Simulation summary

At the HSE06 ΔSCF on r2SCAN+rVV10 geometries level, a C atom (bonded to 2 H and 2 C; one of 2 alike) of intact adsorbed tricarbonyl(1,3-cyclohexadiene)ruthenium on hydroxylated m-ZrO$_{2}$($\bar{1}$11) at a bridging OH coverage of 4.5 nm⁻² (θ = 0.75 nm⁻²) (remark: not checked against measurements) shows a core-level C 1s binding-energy shift (relative to C bonded to 2 H and 2 C in gaseous Ru(chd)(CO)3) of -0.41 eV.